V_O near the SiO2/Si0.75Ge0.25(001) interface, Si0.75Ge0.25 strained to Si (site in the amorphous SiO2 film, 4.2 Å off interface 1, CN = 2 (Si)) was studied in r2SCAN (remark: one site in one model; shallow levels aren't counted), where its stable charge across the gap of Si0.75Ge0.25 equals 0.00 e.